{"formula": "B3 magnesium selenide", "xc": "r2SCAN+rVV10, for one domain at 0 K", "absolute c-axis piezoelectric strain coefficient d33 [pC/N]": 0.0}
{"formula": "cubic NaSrSb", "sg": "F-43m, #216", "xc": "r2SCAN, for one domain at 0 K", "absolute c-axis piezoelectric strain coefficient d33 [pC/N]": 0.0}
{"formula": "LiBr", "sg": "F-43m", "xc": "r2SCAN+rVV10, for one domain at 0 K", "absolute c-axis piezoelectric strain coefficient d33 [pC/N]": 0.0}